First-principles data

- bare ruthenium(0001), reaction C6H13S* → C6H13* + S* at a full inhibitor layer of hexanethiol (bound by HexSH → C6H13S* + ½ H2; 5.7 per nm²), slab cell with a surface area of 1.57 nm²: transition-state theory on optB88-vdW//r²SCAN+rVV10 (remark: r2SCAN+rVV10 missed its lab check on layers' densities and losses; the loss may only thin the layer; the product can fall back, so it assumes a further step that takes 1 s; the products may lie far above their lowest places; with estimated vibrations) log10 of the net rate per site in s⁻¹, ignoring competing reactions (150 °C) -3.0, log10 of the net rate per site in s⁻¹, ignoring competing reactions (250 °C) -2.5, log10 of the net rate per site in s⁻¹, ignoring competing reactions (350 °C) -2.1, log10 of the net rate per site in s⁻¹, ignoring competing reactions (450 °C) -1.9
- clean TiN (100) facet, reaction [CH3O]* + Mo(cht)(CO)3 → [CH3O]Mo(cht)(CO)2* + CO (Mo(cht)(CO)3 = tricarbonyl(cycloheptatriene)molybdenum) at a full inhibitor layer of trimethoxy(propyl)silane (bound by Si(nPr)(OMe)3 → SiC5H13O2* + CH3O*; 1.7 per nm²), 10 Pa gas pressure, 1.78 nm² cell: transition-state theory on optB88-vdW//r²SCAN+rVV10 (remark: not checked against measurements; a spectator ligand has slipped on or left its metal; an unconfirmed saddle; the separated products may be too high; with estimated vibrations) log10 of the net rate per site in s⁻¹, ignoring competing reactions (150 °C) -13.4, log10 of the net rate per site in s⁻¹, ignoring competing reactions (250 °C) -11.5, log10 of the net rate per site in s⁻¹, ignoring competing reactions (350 °C) -10.1
- a-HfO2 (6.7 OH/nm²), reaction Hf(NMe2)4 → HfC8H24N4(H)* (in which the surface's O-H bond parts, with what it took from the surface in brackets; Hf(NMe2)4 = tetrakis(dimethylamido)hafnium) at a full inhibitor layer of butyltrihydroxysilane (bound by Si(nBu)(OH)3 + OH* → SiC4H11O3* + H2O; 4.2 per nm²), less one molecule per cell,, 10 Pa gas pressure, 1.19 nm² cell: transition-state theory on optB88-vdW//r²SCAN+rVV10 (remark: not checked against measurements; from a constrained structure, not a true saddle; one patch of a glass that a learned potential made; the product can fall back, so it assumes a further step that takes 1 s; the reference layer relaxed to a lower form; with estimated vibrations) log10 of the net rate per site in s⁻¹, ignoring competing reactions (150 °C) -0.8, log10 of the net rate per site in s⁻¹, ignoring competing reactions (250 °C) -4.6, log10 of the net rate per site in s⁻¹, ignoring competing reactions (350 °C) -7.2
- a-SiO2 (4.1 OH/nm²), reaction O-H* + CoCp(CO)2 → O-Co(CO)2* + CpH (CoCp(CO)2 = dicarbonyl(cyclopentadienyl)cobalt) at a full inhibitor layer of acetic acid (bound by AcOH + OH* → C2H3O2* + H2O; 3.4 per nm²), 10 Pa gas pressure, 1.45 nm² cell: transition-state theory on r²SCAN+rVV10 (remark: not checked against measurements; from a constrained structure, not a true saddle; one patch of a glass that a learned potential made; the slab has a lower form; with estimated vibrations) log10 of the net rate per site in s⁻¹, ignoring competing reactions (150 °C) -27.0, log10 of the net rate per site in s⁻¹, ignoring competing reactions (250 °C) -22.0, log10 of the net rate per site in s⁻¹, ignoring competing reactions (350 °C) -18.5
- bare molybdenum(110), reaction Si(NCO)4 → Si(NCO)3* + NCO* at a full inhibitor layer of aniline (bound by aniline → C6H6N* + ½ H2; 2.6 per nm²), less one molecule per cell,, 10 Pa gas pressure, 1.54 nm² cell: transition-state theory on rev-vdW-DF2//r²SCAN+rVV10 (remark: not checked against measurements; the product can fall back, so it assumes a further step that takes 1 s; with estimated vibrations) log10 of the net rate per site in s⁻¹, ignoring competing reactions (150 °C) 2.7, log10 of the net rate per site in s⁻¹, ignoring competing reactions (250 °C) 2.2, log10 of the net rate per site in s⁻¹, ignoring competing reactions (350 °C) 1.8
- bare Cu(111), reaction [C6H5S]* + Ru(tmm)(CO)3 → [C6H5S]Ru(tmm)(CO)2* + CO (Ru(tmm)(CO)3 = tricarbonyl(trimethylenemethane)ruthenium) at a full inhibitor layer of benzenethiol (bound by PhSH → C6H5S* + ½ H2; 5.4 per nm²), 1.48 nm² cell, gas at 10 Pa: transition-state theory on optB88-vdW//r²SCAN+rVV10 (remark: not checked against measurements; from a constrained structure, not a true saddle; the final products' energy is unknown; with estimated vibrations) log10 of the net rate per site in s⁻¹, ignoring competing reactions (150 °C) -111.2, log10 of the net rate per site in s⁻¹, ignoring competing reactions (250 °C) -90.2, log10 of the net rate per site in s⁻¹, ignoring competing reactions (350 °C) -75.8
- bare tungsten(110), reaction HfCp(NMe2)3 → Hf(C5H5)(NMe2)2* + NMe2* (HfCp(NMe2)3 = (cyclopentadienyl)tris(dimethylamido)hafnium) at a full inhibitor layer of 1-octanethiol (bound by OctSH → C8H17S* + ½ H2; 6.1 per nm²), 10 Pa gas pressure, 1.48 nm² cell: transition-state theory on rev-vdW-DF2//r²SCAN+rVV10 (remark: not checked against measurements; a structure isn't fully relaxed; a surface atom is drawn up, over an unknown barrier; from a constrained structure, not a true saddle; the final products' energy is unknown; with estimated vibrations) log10 of the net rate per site in s⁻¹, ignoring competing reactions (150 °C) -135.4, log10 of the net rate per site in s⁻¹, ignoring competing reactions (250 °C) -110.9, log10 of the net rate per site in s⁻¹, ignoring competing reactions (350 °C) -94.2
- hydroxylated (0001) face of hexagonal La2O3 at an areal OH density of 10.0 nm⁻², reaction [C4H9S]* + MoCl5 → Cl* + [C4H9S]MoCl4 at a full inhibitor layer of butanethiol (bound by BuSH + OH* → C4H9S* + H2O; 5.8 per nm²), 10 Pa gas pressure, 1.20 nm² cell: transition-state theory on HSE06-D3(BJ)//r²SCAN+rVV10 (remark: not checked against measurements; a higher saddle may lie on the way; an unconfirmed saddle; its electronic state is in doubt; other bonds change too; the slab has a lower form; the surface has many forms, and lower ones may exist; with estimated vibrations) log10 of the net rate per site in s⁻¹, ignoring competing reactions (250 °C) -20.6, log10 of the net rate per site in s⁻¹, ignoring competing reactions (400 °C) -16.3, log10 of the net rate per site in s⁻¹, ignoring competing reactions (550 °C) -13.6
- bare rhodium(111), reaction MoO2Cl2 → MoOCl2* + O* at a full inhibitor layer of aniline (bound by aniline → C6H6N* + ½ H2; 3.0 per nm²), 10 Pa gas pressure, 0.99 nm² cell: transition-state theory on r²SCAN+rVV10 (remark: not checked against measurements; an unconfirmed saddle; r2SCAN+rVV10's magnetism here may be an artefact; the product can fall back, so it assumes a further step that takes 1 s; with estimated vibrations) log10 of the net rate per site in s⁻¹, ignoring competing reactions (250 °C) -10.8, log10 of the net rate per site in s⁻¹, ignoring competing reactions (400 °C) -11.4, log10 of the net rate per site in s⁻¹, ignoring competing reactions (550 °C) -11.7
- β-Si3N4(0001) with surface group densities of 6.0 nm⁻² (OH) and 6.0 nm⁻² (NH), reaction O-H* + MoCl5 → O-MoCl4* + HCl at a full inhibitor layer of bis(dimethylamino)dimethylsilane (bound by SiMe2(NMe2)2 + H* → SiC4H12N* + C2H7N; 2.0 per nm²), 10 Pa gas pressure, 1.50 nm² cell: transition-state theory on rev-vdW-DF2//r²SCAN+rVV10 (remark: not checked against measurements; the slab has a lower form; with estimated vibrations) log10 of the net rate per site in s⁻¹, ignoring competing reactions (250 °C) -18.7, log10 of the net rate per site in s⁻¹, ignoring competing reactions (400 °C) -14.7, log10 of the net rate per site in s⁻¹, ignoring competing reactions (550 °C) -12.1
- (0001) surface of wurtzite CoO bearing 5.7 bridging OH groups per square nanometre, representing cobalt native oxide, reaction O-H* + Ru(tmm)(CO)3 → O-Ru(CO)3(tmm·H)* (Ru(tmm)(CO)3 = tricarbonyl(trimethylenemethane)ruthenium) at a full inhibitor layer of butylphosphonic acid (bound by BuPO3H2 → PC4H10O3* + H*; 2.8 per nm²), 10 Pa gas pressure, 1.40 nm² cell: transition-state theory on r²SCAN+rVV10 (remark: not checked against measurements; a higher saddle may lie on the way; a product has no bond to the surface, and might desorb; a surface atom is drawn up, over an unknown barrier; an unconfirmed saddle; other bonds change too; the product can fall back, so it assumes a further step that takes 1 s; the true top may be higher; with estimated vibrations) log10 of the net rate per site in s⁻¹, ignoring competing reactions (150 °C) -10.9, log10 of the net rate per site in s⁻¹, ignoring competing reactions (250 °C) -11.5, log10 of the net rate per site in s⁻¹, ignoring competing reactions (350 °C) -11.8